## tellurobismuthite (bismuth(III) telluride), tantalum at an interstitial site
r2SCAN+rVV10 with HSE06 band edges results
remark: a lower state may be missing; a charge may not be stable; this method missed its lab check on levels
zero-phonon transition energy for electron capture by the q = +4 defect: 0.56 eV
structural relaxation energy after a defect of charge +4 captures an electron: 0.07 eV
full width at half maximum of the emission band at 300 K for electron capture at charge +4: 0.14 eV

## γ-indium(II) selenide in R3m, rhombohedral, chromium at an interstitial site
DD-RSH-CAM results
remark: a lower state may be missing; this method missed its lab check on levels
zero-phonon transition energy for electron capture by the q = +2 defect: 0.74 eV
structural relaxation energy after a defect of charge +2 captures an electron: 0.18 eV
⟨ħω⟩ (e⁻ capture, initial q = +2): 19 meV
lower bound on the Huang–Rhys factor S for electron capture in charge state +2: 9.7
classical energy barrier to non-radiative electron capture by the defect in charge state +2: 0.41 eV
vertical emission energy for radiative electron capture by the +2 state: 0.55 eV

## cubic dysprosium(III) oxide, palladium at an interstitial site
hybrid DFT (HSE06) results
remark: a lower state may be missing; this method missed its lab check on levels
zero-phonon line for hole capture in charge state 0: 2.95 eV
E_rel (h⁺ capture at q = 0): 1.90 eV
PL band maximum ħω_max for radiative capture of a VBM hole in charge state 0: 1.05 eV
full width at half maximum of the emission band at 300 K for hole capture at charge 0: 0.78 eV

## rhombohedral Bi3SbTe6 in R-3m, rhombohedral, chromium at an interstitial site, ordered alloy
r2SCAN+rVV10 with HSE06 band edges results
remark: a lower state may be missing; a charge may not be stable; this method missed its lab check on levels
zero-phonon transition energy for electron capture by the q = +2 defect: 0.41 eV
structural relaxation energy after a defect of charge +2 captures an electron: 0.06 eV
full width at half maximum of the emission band at 300 K for electron capture at charge +2: 0.13 eV

## cubic boron monoarsenide in F-43m, cubic, gold at an interstitial site
r2SCAN with HSE06 band edges results
remark: a lower state may be missing; a charge may not be stable
zero-phonon line for hole capture in charge state 0: 1.33 eV

## cubic CdMg3Te4 in P-43m, cubic, magnesium-site nickel, ordered alloy
r2SCAN+rVV10 with HSE06 band edges results
remark: this method missed its lab check on levels
zero-phonon line for hole capture in charge state -1: 1.84 eV
E_rel (h⁺ capture at q = -1): 0.20 eV
mean energy of the phonons coupled to hole capture by a centre of charge -1: 22 meV
lower-bound estimate of the Huang–Rhys parameter S for hole trapping in charge state -1: 9.1
classical activation energy for non-radiative capture of a hole by the defect with charge -1: 3.36 eV
full width at half maximum of the emission band at 300 K for hole capture at charge -1: 0.25 eV

## monoclinic arsenic(III) selenide (As2Se3) in C2/m, monoclinic, arsenic-site niobium, Wyckoff position 4i, 6-fold coordinated by Se, average bond length 2.68 Å
DD-RSH-CAM results
remark: a charge may not be stable; this method missed its lab check on levels
zero-phonon line for hole capture in charge state +1: 0.52 eV
E_rel (h⁺ capture at q = +1): 0.23 eV
mean energy of the phonons coupled to hole capture by a centre of charge +1: 18 meV
lower-bound estimate of the Huang–Rhys parameter S for hole trapping in charge state +1: 13.1
classical activation energy for non-radiative capture of a hole by the defect with charge +1: 0.09 eV
PL band maximum ħω_max for radiative capture of a VBM hole in charge state +1: 0.28 eV

## α-calcium difluoride, calcium-site rhenium
DD-RSH-CAM results
zero-phonon line for hole capture in charge state +1: 7.32 eV
E_rel (h⁺ capture at q = +1): 1.79 eV
mean energy of the phonons coupled to hole capture by a centre of charge +1: 58 meV
lower-bound estimate of the Huang–Rhys parameter S for hole trapping in charge state +1: 30.7
classical activation energy for non-radiative capture of a hole by the defect with charge +1: 4.26 eV
PL band maximum ħω_max for radiative capture of a VBM hole in charge state +1: 5.53 eV